Calculated properties

According to PBE, CuGaSiO4 in Cc, No. 9 has a min. Ga–1NN distance of 1.853 Å and a largest Ga–ligand distance in the first coordination shell of 2.007 Å.

At the LDA level, Hg11Ga4P4Cl16 in C2/m shows a min. Ga–1NN distance of 2.132 Å and a largest Ga–ligand distance in the first coordination shell of 2.189 Å.

According to PBEsol, Fe2GaP in P21, No. 4 has a min. Ga–1NN distance of 2.372 Å and a largest Ga–ligand distance in the first coordination shell of 2.832 Å.

According to PBEsol, ordered In0.5Ga0.5N in Cm, No. 8 has a min. Ga–1NN distance of 1.923 Å and a largest Ga–ligand distance in the first coordination shell of 2.008 Å.

At the PBE level, alpha-Ga4GeO8 shows a min. Ga–1NN distance of 1.844 Å and a largest Ga–ligand distance in the first coordination shell of 2.117 Å.

According to r²SCAN+D3(BJ), ordered In0.25Ga0.75Se in Cm, No. 8 has a min. Ga–1NN distance of 2.441 Å and a largest Ga–ligand distance in the first coordination shell of 2.578 Å.

At the PBE level, Ga4Al4N5P3 in Pm, No. 6 shows a min. Ga–1NN distance of 1.975 Å and a largest Ga–ligand distance in the first coordination shell of 2.302 Å.

At the PBEsol level, In4GaAlP6 in Cm shows a min. Ga–1NN distance of 2.393 Å and a largest Ga–ligand distance in the first coordination shell of 2.398 Å.

At the PBEsol level, Cr3GaB4 in Pmmm (+3.6% biaxial strain in the (001) plane) (remark: doubtful) shows a min. Ga–1NN distance of 2.202 Å and a largest Ga–ligand distance in the first coordination shell of 2.202 Å.

At the PBE level, Ga4Al2P3As3 in Cm, No. 8 shows a min. Ga–1NN distance of 2.392 Å and a largest Ga–ligand distance in the first coordination shell of 2.491 Å.

At the PBEsol level, GaVS4 in Cmmm (at 5 GPa) (remark: doubtful) shows a min. Ga–1NN distance of 2.321 Å.

According to r²SCAN, ordered In0.2Ga0.4Al0.4As in Cm, No. 8 has a min. Ga–1NN distance of 2.446 Å and a largest Ga–ligand distance in the first coordination shell of 2.475 Å.